Calculated properties

gaseous NiCl2(tmeda), name: dichloro(tetramethylethylenediamine)nickel by G0W0@ωB97X-D3(BJ)//ωB97X-D3(BJ) (remark: not checked against measurements) => E_B of occupied level 31 (numbered from the HOMO, degenerate levels grouped) 15.2 eV, E_B of occupied level 32 (numbered from the HOMO, degenerate levels grouped) 16.0 eV, E_B of occupied level 33 (numbered from the HOMO, degenerate levels grouped) 16.4 eV, E_B of occupied level 34 (numbered from the HOMO, degenerate levels grouped) 16.6 eV, E_B of occupied level 35 (numbered from the HOMO, degenerate levels grouped) 16.7 eV, E_B of occupied level 36 (numbered from the HOMO, degenerate levels grouped) 17.1 eV
GaSb (F-43m) at 6.25% Se occupancy of the Sb site (1.1×10²¹ Se atoms per cm³), periodic impurity array (q = 0), undoped r2SCAN+rVV10 latt. params., w/o SOC by DFT (r2SCAN) (remark: the same calculation in HSE06 missed its lab check) => theoretical ΔE_g on doping (host-like band edges) -0.231 eV
Os (P6_3/mmc), N diffusing interstitially by PBEsol on rescaled r²SCAN geometries (remark: the same calculation in r2SCAN missed its lab check on diffusivities; reaching this path from the most stable site may cost more) => activation barrier for 3D migration neglecting zero-point vibrational energy 1.62 eV, ZPE-corrected 3D migration barrier (ZPE from r2SCAN) 1.57 eV
unterminated a-Al2O3 slab, etch step *OH + *OH → *O + H2O(g) (H2O forming from OH and a neighbouring OH; once the site has reacted with 2 HCl), O site with starting neighbours H 0.97 Å, Al 1.85 Å, Al 1.88 Å, Al 2.40 Å, the 0.97 Å bond being cleaved, cell area 1.11 nm² by RPBE//r²SCAN+rVV10 (remark: not checked against measurements; includes a rearrangement after desorption; one patch of a glass that a learned potential made) => energy required to desorb the volatile reaction product 0.86 eV
wurtzite AlN co-doped with Ca (8.33% of cation sites) and Sn (8.33% of cation sites), fully relaxed, one Al40Ca4Sn4N48 SQS, lowest unconstrained polarization switching pathway found for 48 f.u. by DFT (r2SCAN) (remark: not checked against measurements) => ferroelectric switching barrier 74.9 meV per formula unit
4H-SiC, Ag at an interstitial site, 4H polytype, charge 0, spin 1/2, about Cs symmetry, nucleus: Si with 3 C at 1.79 to 1.96 Å, 1 Ag at 2.15 Å and 3 Si at 2.44 to 2.55 Å, with the most spin by PBEsol on HSE06 geometries (remark: this charge is never the stable one; the isotropic part lacks core polarization) => Fermi-contact hyperfine coupling a for silicon-29 -348 MHz, anisotropic HF interaction constant b for ²⁹Si (defined by A∥ = a + 2b) -36.5 MHz
In-site-doped In2O3 (Ia-3) with [Mn]/([Mn] + [In]) = 3.12% (9.5×10²⁰ cm⁻³), ordered array of neutral impurities, 6 nearest-neighbor O, pure host's r2SCAN lattice, local symmetry 2, spin-orbit coupling neglected by LAK on r²SCAN geometries (remark: not checked against measurements; another form is close in energy, and other methods may prefer it; one dopant per cell can't show mixed charge states) => free carriers per dopant in the host bands 0.00
bare anatase TiO2(101), F atom (in C4F6; bonded to C; F-C 1.30 Å) of reacted hexafluorobutadiene (rearranged), coverage 0.86 per nm² by HSE06 ΔSCF on r²SCAN+rVV10 geometries (remark: not checked against measurements; other products may be lower) => core-level F 1s binding-energy shift relative to F bonded to C in gaseous C4F6, F-C 1.35 Å 0.69 eV
an adlayer of CH3C on Al-terminated D023-ZrAl3(110), 1.47 nm² cell by r²SCAN+rVV10//rev-vdW-DF2 (remark: not checked against measurements; the surface itself rearranges) => mean energy of formation per adsorbate from CH4(g) and H2(g) at 9.5 per nm² 2.70 eV
SiH4* → SiH3* + H* on Ru(0001) already carrying 6.9 × 10¹⁴ Cl adatoms/cm², 1.02 nm² surface supercell by rev-vdW-DF2 (remark: this method missed its lab check on clean surfaces' barriers; it may split as it lands) => activation energy (E_a) relative to the adsorbed reactant state 0.19 eV
InGaZnO4 (amorphous, quench rate = 3 K/ps), O atom (bonded to 1 In, 1 Ga and 2 Zn; 3.75 Å from the defect) at interstitial H (charge -1; as H on metal; nearest metals In at 1.8 Å, Zn at 2.5 Å, Ga at 2.9 Å, In at 3.1 Å and Ga at 3.1 Å) by DFT (r2SCAN) (remark: not checked against measurements; a learned potential made the glass; usually not the lowest form at this charge; includes a lasting rearrangement of the glass; without the cell's charged background, about 0.2 eV higher per unit of positive charge; with the core hole its sign may differ) => initial-state oxygen 1s core-electron binding energy minus its mean value in the film without defects 0.39 eV, initial-state contribution to the O 1s binding energy shift, referenced to the same atom with no defect present 0.04 eV
H out-diffusion at the Al-terminated (110) face of γ-TiAl, indices of the four-atom cell, the most weakly bound atom of an adsorbed layer of 10.2 H atoms/nm² (7 per cell), with the others left on the surface, from its most stable site up to 2.15 Å deep to that on the surface by rev-vdW-DF2 (remark: not checked against measurements; rough, as the saddle is mainly a motion of other atoms) => shift in activation energy due to zero-point vibrations 0.03 eV, attempt frequency ν_0 (T = 300 °C) 5.7e+12 s⁻¹
Si4O5N2 layer on Si(001), Si dangling bond (backed by three Si, a model of the Pb1 centre) with Sb in place of the Si near the interface, d_int = 1.1 Å (in Si, from interface #2) by hybrid DFT (HSE06) (remark: one site in one model) => net magnetic moment (spin only) in charge state +1 1 μB, d_min of the Sb atom (bond to Si, q = +1) 2.518 angstrom, net atomic charge on the Sb atom from IAO population analysis, charge state +1 0.15 e, peak single-atom spin from Hirshfeld population analysis, on Sb, in the +1 charge state 0.59 μB
OsAl (Pm-3m), dissolved Si, rich limits set by the pure elements or spontaneous vacancies, ignoring other compounds by RPBE on r²SCAN geometries (remark: the same calculation in r2SCAN missed its lab check; this route is in doubt) => equilibrium activation energy Q for diffusion via Os vacancies in the Os-rich limit, measured from its lowest-energy site 4.34 eV, equilibrium activation energy Q for diffusion via Al vacancies in the Os-rich limit, measured from its lowest-energy site 5.49 eV, equilibrium activation energy Q for diffusion via Os vacancies in the Al-rich limit, measured from its lowest-energy site 2.17 eV, equilibrium activation energy Q for diffusion via Al vacancies in the Al-rich limit, measured from its lowest-energy site 6.22 eV
rutile SnO2, Hg-for-Sn substitution, total magnetization (μB): 2 for q = 0, 1 for q = -1 by DFT (r2SCAN) (remark: from an extrapolated curve; such barriers missed their lab check, and real ones can be far lower) => classical electron capture barrier at charge 0 from the configuration coordinate diagram 0.01 eV
aqueous GaCl2(H2O)-OGa(OH)2(H2O) + OH⁻ reaction (Ga–O cleavage, Ga2O3 cluster model), 3 additional explicit water molecules, 1 M etchant, hydrolysis by r²SCAN-D4/SMD//B3LYP-D4 (remark: this method missed its lab check; the change with temperature is unreliable; the metal has fewer neighbors than in many solids, so may react far more easily than its film; the metal may hold too few waters; ωB97M-V's barriers on metals are below measured ones; forms with a further bridge, which can be much lower, were left out) => log10 of the pseudo-first-order Eyring rate constant per bond in s⁻¹ at 80 °C and 1 mol/L etchant 8.7